Simulation summary

When the protolytic cleavage of a ligand from ZrCl4 by HN(CH3)2 yielding Zr(N(CH3)2)Cl3 and HCl in the gas phase is calculated with ωB97X-D3(BJ), the Zr–N internuclear separation for the new bond in the first-listed product is 1.97 Å, the Mayer bond order (MBO) of the newly formed Zr–N bond in the first product is 1.11, the Hirshfeld partial charge on the Zr atom of the first product is 0.63 e, the new H–Cl bond length in the second product is 1.28 Å and the Mayer bond order (MBO) of the newly formed H–Cl bond in the second product is 0.99.